Computed values

At the r²SCAN+rVV10 level, the ligand transfer F* + AlCl(CH3)2 → Cl* + AlF(CH3)2, which hands Cl to a top Hf atom (originally bonded to 5 F and 1 O) on amorphous HfO2 surface with an F coverage of 6.7 nm⁻² (surface area of 1.19 nm² per cell) (remark: one patch of a glass that a learned potential made; the surface is metastable, as it has a lower form) shows a qTS(Hf) of the reacting atom (Bader) of 2.78 e, a qTS(F) of the reacting atom (Bader) of -0.85 e, a qTS(Al) of the reacting atom (Bader) of 2.45 e and a qTS(Cl) of the reacting atom (Bader) of -0.78 e.